Computed values

reaction Cu(P(CH3)3)(Cp)* → Cu(cyclo[CCHCHCHCH])(P(CH3)3)* + H* on Cu(111) by harmonic transition-state theory on r2SCAN+rVV10//rev-vdW-DF2 (remark: the same calculation in rev-vdW-DF2 missed its lab check on barriers) -> log10 of the forward rate coefficient in s⁻¹ at 200 °C 0.2, log10 of the forward rate coefficient in s⁻¹ at 300 °C 2.4, log10 of the forward rate coefficient in s⁻¹ at 400 °C 3.9, common logarithm of the reaction probability per molecule striking the surface from the gas at 300 °C 0.0